DFT results

Q: What does r²SCAN-D4//ωB97X-D3(BJ) give for the entrance-channel complex for gas-phase formation of Ir(SiCl3)Cl2 from IrCl3 and SiCl2 by insertion (triplet) (remark: not checked against measurements; strong spin-orbit coupling is left out)?
A: The H$_{rel}$ (298 K, separated reactants as zero) is -231.6 kJ/mol.

Q: What does PBE0-D3(BJ)//ωB97X-D3(BJ) give for the reactant complex of the gas-phase protolysis TaH3Cp2 + HCOOH → TaH2(HCOO)Cp2 + H2 (singlet) (remark: not checked against measurements)?
A: The H$_{rel}$ (298 K, separated reactants as zero) is -40.8 kJ/mol.

Task: estimate the r²SCAN-D4//ωB97X-D3(BJ) result for the reactant complex of the gas-phase ligand exchange Ni(tmeda)Cl2 + SiH3N(CH3)2 → Ni(N(CH3)2)(tmeda)Cl + SiH3Cl (triplet; tmeda: tetramethylethylenediamine) (remark: not checked against measurements).
Answer: H$_{rel}$ (298 K, separated reactants as zero) -35.0 kJ/mol

Task: estimate the r²SCAN-D4//ωB97X-D3(BJ) result for the reactant complex of the gas-phase oxidative addition Rh(CH2CHCH2)(CO) + H2S → RhH(CH2CHCH2)(SH)(CO) (singlet) (remark: not checked against measurements).
Answer: H$_{rel}$ (298 K, separated reactants as zero) -120.1 kJ/mol

Q: What does PW6B95-D3(BJ)//ωB97X-D3(BJ) give for the post-reaction complex of the ligand exchange InCl$_{3}$ + SiF$_{4}$ → InCl$_{2}$F + SiClF$_{3}$ in the gas phase (singlet) (remark: not checked against measurements)?
A: The H$_{rel}$ (298 K, separated reactants as zero) is 80.8 kJ/mol.

Q: What does PBE0-D3(BJ)//ωB97X-D3(BJ) give for an intermediate of the gas-phase protolysis Co(EtCp)2 + HI → Co(EtCp)I + EtCpH (doublet, whose only reacting bonds are the old Co-C and the new H-C; EtCpH: 1-ethylcyclopentadiene) (remark: not checked against measurements)?
A: The H$_{rel}$ (298 K, separated reactants as zero) is 24.4 kJ/mol.

Task: estimate the PW6B95-D3(BJ)//ωB97X-D3(BJ) result for the product complex of the gas-phase ligand exchange Mo(N(CH3)2)4 + AlH3 → MoH(N(CH3)2)3 + AlH2(N(CH3)2) (singlet) (remark: not checked against measurements).
Answer: H$_{rel}$ (298 K, separated reactants as zero) -146.1 kJ/mol

Task: estimate the PW6B95-D3(BJ)//ωB97X-D3(BJ) result for the product complex of the gas-phase abstraction Al(CH3CH(CH3)O)(CH3)2 + NH2 → Al(CH3CH(CH3)O)(CH2)(CH3) + NH3 (doublet) (remark: not checked against measurements).
Answer: H$_{rel}$ (298 K, separated reactants as zero) -126.4 kJ/mol

Task: estimate the ωB97M-V//ωB97X-D3(BJ) result for the product complex of the gas-phase protolysis Ni(Me-amd)2 + HI → Ni(Me-amd)I + HMe-amd (singlet; HMe-amd: N,N'-dimethylacetamidine, Me-amd: N,N'-dimethylacetamidinate) (remark: not checked against measurements).
Answer: H$_{rel}$ (298 K, separated reactants as zero) -160.4 kJ/mol

Task: estimate the r²SCAN-D4//ωB97X-D3(BJ) result for the product complex of the gas-phase ligand exchange V(N(CH3)2)4 + AlCl3 → V(N(CH3)2)3Cl + Al(N(CH3)2)Cl2 (doublet) (remark: not checked against measurements).
Answer: H$_{rel}$ (298 K, separated reactants as zero) -175.8 kJ/mol

Task: estimate the ωB97M-V//ωB97X-D3(BJ) (ωB97X-V for some structures) result for the pre-abstraction complex for CoH(PF$_{3}$)$_{4}$ + H → Co(PF$_{3}$)$_{4}$ + H$_{2}$ (gas phase) (doublet) (remark: not checked against measurements).
Answer: H$_{rel}$ (298 K, separated reactants as zero) -82.1 kJ/mol

Task: estimate the ωB97M-V//ωB97X-D3(BJ) result for the product complex of the gas-phase ligand exchange Ir(hfac)(CO)2 + AlCl3 → IrCl(CO)2 + Al(hfac)Cl2 (singlet; hfac: hexafluoroacetylacetonate) (remark: not checked against measurements).
Answer: H$_{rel}$ (298 K, separated reactants as zero) -149.1 kJ/mol